[PBE+D3(BJ)] chalcopyrite AgInSe2 (I-42d), (110) surface, 8.8 Å film: CBM depth below vacuum = 4.58 eV
[PBE+D3(BJ)] 2H-SnS2, freestanding sheet, N = 4 layers: CBM depth below vacuum = 5.23 eV; vs experimental value: SnS2 (P-3m1): electron affinity 4.24 eV